First-principles data

| compound | space group | functional | result |
|---|---|---|---|
| K4La3YS8 | R-3m | r2SCAN+rVV10 | V_zz(La) 6.29 ×10²¹ V/m²; EFG asymmetry parameter η at the La site 0.24; absolute value of the nuclear quadrupole coupling constant of lanthanum 31.3 MHz; highest ν_NQR(La) 6.68 MHz; V_zz(Y) 1.85 ×10²¹ V/m²; EFG asymmetry parameter η at the Y site 0.00 |
| GaAl5 | P-3m1 | r2SCAN | V_zz(Ga) -3.46 ×10²¹ V/m²; EFG asymmetry parameter η at the Ga site 0.00; absolute value of the nuclear quadrupole coupling constant of gallium 14.3 MHz; highest ν_NQR(Ga) 7.16 MHz |